DFT results

| Compound | Symmetry | Case | Functional | Result |
|---|---|---|---|---|
| CaF$_6$Sb | #148 | - | r2SCAN | atomic volume 19.6 Å^3/atom |
| K$_2$LaN$_4$Re | #82 | (100)-oriented surface, 15.2 Å thick | HSE06 | surface energy per unit area 0.31 J m⁻² |
| Co$_3$Fe$_3$Ni | #107 | (110)-oriented surface, 8.7 Å thick | PBEsol | electronic density of states near the Fermi level (within about 0.2 eV) 1.143 states/eV per atom; spin polarisation near the Fermi level -54.28 %; maximum spin magnetic moment on a single atom 2.900 Bohr magnetons |
| Pd$_3$Rh | #221 | - | LDA (VWN) | electronic density of states near the Fermi level (within about 0.4 eV) 1.690 states/eV per atom |
| AsMo$_2$P$_3$ | #8 | - | LDA | electronic density of states near the Fermi level (within about 0.2 eV) 0.174 states/eV per atom |
| Rh6CuAl5 | Cmmm | (010) surface, 18.8 Å film | PBEsol | E$_{vac}$ − E$_F$ 4.92 eV |
| CdHgSeTe | R3m | (11-20) surface, 6.7 Å film | PBEsol | CBM depth below vacuum 4.34 eV |
| HfN$_2$Zr$_3$ | #164 | neutral N vacancy defect (next to 6 Zr), vs. pure elements, 36 atoms/cell | r2SCAN | formation energy 4.11 eV |